Computed values

monoclinic ordered AgInTe1.5Se0.5 [C2]; SevenNet-0 (machine-learned potential); volume: 33.6 Å³/atom
rhombohedral ordered PbS0.5Te0.5 [R-3m]; PET-OMAD-S (machine-learned potential); volume: 29.4 Å³/atom
tetragonal Ir2MgAl [P4/mmm]; PET-OMat-S (machine-learned potential) (remark: without LO-TO splitting); highest zone-center phonon frequency: 380 cm-1
tetragonal CGe3 [P-4m2]; PBEsol; bulk modulus: 101 GPa
tetragonal LaCuN [P42/mmc]; PBEsol; volume: 16.7 Å³/atom
scheelite-type YVO4 [I41/a]; TASK; calculated band gap: 3.53 eV; vs measured: YVO4 (I41/amd): optical gap = 4.0 eV (approximate absorption edge)
cubic ScCu4In [F-43m]; r2SCAN; lowest optical phonon at the zone centre (negative if imaginary): 108.4 cm⁻¹
Ta2VSiC4 [P3m1]; MACE-MPA-0 (machine-learned potential); shear modulus (Hill average): 53.89 GPa; Young's modulus (Hill average): 147.8 GPa; elastic constant C11: 286.2 GPa; elastic constant C12: 152.2 GPa; elastic constant C13: 142.2 GPa; elastic constant C33: 281.0 GPa